First-principles data

Task: estimate the EAM (force field) result for AgCu2Pt (P2/m, No. 10).
Answer: V/N 13.6 Å^3/atom